r²SCAN+rVV10 run on BaPdAgSb₂ (P4/nmm, no. 129) finished: density of states at the Fermi level with spin-orbit coupling = 0.31 per eV per atom
r2SCAN run on LiAmW₂O₈ (P2/c, no. 13) finished: m_e* = 3.80 m_e
r2SCAN run on Hf₃Ti₃In₂ (Immm, no. 71) finished: plasma energy = 2.81 eV, Fermi-surface rms average of v_F = 2.79 ×10⁵ m/s, ρ·λ = 19.5 ×10⁻¹⁶ Ω m², ω_p,min = 2.47 eV, ω_p,max = 3.09 eV, resistivity scaling figure of merit ρλ for the best axis = 14.8 ×10⁻¹⁶ Ω m²
r2SCAN run on La₃B₂N₅ (P2₁/c, no. 14) finished: effective electron mass in the c direction = 0.69 m_e, electron effective mass along the b axis = 1.1 m_e, m_e* along a = 2.9 m_e
r2SCAN run on FePt₂ (Immm, no. 71) finished: site-projected magnetic moment of Fe = 3.38 μB, site-projected magnetic moment of Pt = 0.33 μB
r2SCAN run on Sc₄GaTe (Pnma, no. 62) finished: mean Bader atomic volume of scandium = 14.9 Å^3, mean Bader atomic volume of gallium = 35.3 Å^3, mean Bader atomic volume of tellurium = 38.8 Å^3
r2SCAN run on L12 U₃Si finished: absolute local spin moment on U including SOC = 0.35 μB, total spin moment (SOC included) = 1.19 μB per formula unit
r²SCAN+U run on Sr₂NiPaO₆ (C2/m, no. 12) finished: m_e* = 0.70 m_e
r²SCAN+rVV10 run on Ga2GeAt6 (R3) finished: formation energy = -0.3 eV per atom
r²SCAN+U run on Li₄NiNbO₆ (C2, no. 5) finished: hole mass along the b-axis = 1.8 m_e, valence-band hole effective mass at an angle of 18° to the reciprocal axis c* = 2.4 m_e, effective mass of holes at 18° to the a-axis = 19 m_e
r2SCAN run on Rb₃BiF₇ (Cm, no. 8) finished: mean Bader atomic volume of rubidium = 26.7 Å^3, mean Bader atomic volume of bismuth = 14.2 Å^3, mean Bader atomic volume of fluorine = 17.1 Å^3
r2SCAN run on LaTiO2N (P1) finished: r2SCAN band gap before spin-orbit correction = 0.69 eV